Compound, Space group, Functional, Density of states at the Fermi level [per eV per atom]
Pd9Ge2Bi, P4/mmm, r²SCAN, 0.25
Be2Rh2Li, P4/mbm, r²SCAN, 0.30
Al2Ba, C2/m, r²SCAN, 0.48
Pd3Ba2As, Pmm2, r²SCAN, 0.45
Pu4Cs3Br12, Im-3, r2SCAN+U, 0.67
π-phase Al9FeMg3Si5, -, r²SCAN, 0.21
La4PtAl, P21/m, r²SCAN, 0.99
Sc11Mg9Ni4, Cmmm, r²SCAN, 0.94
nickel monoarsenide, P-6m2, r²SCAN, 0.56
Y2TeSe, P63/mmc, r2SCAN+rVV10, 0.27
GaNi6La2Si, C2/m, r²SCAN, 0.66
V3LiCl8, R-3m, r2SCAN+U+rVV10, 0.27